- (001) Bi1 Cu1 F2 S1 surface (Cmcm), outermost layer half a plane of Cu, subsurface F: DFT-r2SCAN filled surface states above valence top 0.45 eV, tensile surface stress averaged over directions 0.4 N/m